We ran r2SCAN-D4/SMD//B3LYP-D4 on SiH<sub>2</sub>(SiH<sub>3</sub>)-Br + H2O (aqueous Si-Br cleavage assisted by HF, cluster model of halogen-etched Si) (associative attack at 1 molar etchant, with 3 more water molecules included explicitly) (remark: this method missed its lab check) and found that its Gibbs energy of the reactant complex relative to the separated reactants (25 °C) is 28.4 kJ/mol, its Gibbs energy of the intermediate relative to the separated reactants (adduct, 25 °C) is 13.5 kJ/mol, its Gibbs energy of the second transition state relative to the separated reactants (Si-Br breaks and 2 H transfers, 25 °C) is 12.1 kJ/mol and its Gibbs energy of the product complex relative to the separated reactants (25 °C) is -9.4 kJ/mol.